Computed values

Calculations on Sr5Pb3 in I4/mcm, No. 140 with r2SCAN yield a shear modulus of elasticity of 18.6 GPa, a Young's modulus E of 45.2 GPa, a Poisson's ratio (μ) of 0.22, a ρ of 5.62 g cm⁻³, a bulk modulus under hydrostatic loading of 26.1 GPa and a universal elastic anisotropy index of 0.43.